Computed values

r²SCAN predicts that B trapped at a vacancy of Ti in titanium nitride (TiN) in Fm-3m (nearest neighbors of B: 3 N) has a B LVM energy (lowest of 3 modes, fixed host) of 75 meV, a B vibrational energy ħω (middle of three modes, frozen host lattice) of 102 meV and a highest vibrational mode energy ħω of B (host atoms fixed) of 102 meV.